| formula | symmetry | system | theory | chemical isomer shift of tin relative to SnO<sub>2</sub> or CaSnO<sub>3</sub> [mm/s] | quadrupolar splitting for Sn [mm/s] | EFG V<sub>zz</sub> (Sn) [×10²¹ V/m²] | tin electric field gradient (EFG) asymmetry parameter |
|---|---|---|---|---|---|---|---|
| Ba<sub>4</sub>MnO<sub>12</sub>Sn<sub>3</sub> | Im-3m | 119Sn nuclear gamma resonance (NGR) spectrum | r²SCAN | 0.06 | -0.40 | 4.84 | 0.00 |
| O<sub>6</sub>SnV<sub>2</sub> | C2/m | 119Sn nuclear gamma resonance (NGR) spectrum | r²SCAN | 0.34 | -0.93 | 11.0 | 0.37 |